Calculated properties

The band of the Hf-N stretch of N bonded to two C and Hf (mixed with the N-C stretch of CH3 bonded to N; one mode per cell) at the reacting site before the step (O)2Hf(NEtMe)2* + H2O → (O)2Hf(NEtMe)(OH)* + HNEtMe (earlier: Hf(NEtMe)4 binds at O-H and loses NEtMe as HNEtMe, then the grafted group loses NEtMe as HNEtMe to another O-H) on amorphous SiO<sub>2</sub> surface with 4.1 OH groups per nm² (in-plane cell area of 1.5 nm²) was studied in DFT (PBEsol) (remark: not checked against measurements; one small patch, and a learned potential made the glass; rough, from few k-points), where its infrared intensity per cell, sum of the two in-plane polarizations equals 0.7 km/mol.